DFT results

ordered Hf$_{0.5}$Zr$_{0.5}$O$_2$ (P2$_1$, no. 4), rhodium on the zirconium site, ordered alloy / r²SCAN with HSE06 band edges (remark: less sure for a partly filled d or f shell; an unsure finite-size correction; the host's gap may be too narrow) / trap level E$_t$ − E$_v$ (3-/5-): 4.70 eV / trap depth E$_c$ − E$_t$ (3-/5-): 1.01 eV